Computed values

## S diffusion along the Σ7 (21-30)[0001] symmetric tilt grain boundary in hcp Ru
DFT (r2SCAN) results
remark: this method missed its lab check; may depend on the cell's width
sulfur interstitial or interstitialcy migration barrier in the [4-510] direction: 3.16 eV

## intergranular diffusion of S along the Σ5 (001) twist grain boundary of fcc Ir
DFT (PBEsol) results
remark: the same calculation in r2SCAN missed its lab check; may depend on the cell's width
sulfur interstitial or interstitialcy migration barrier in the [-130] direction: 1.75 eV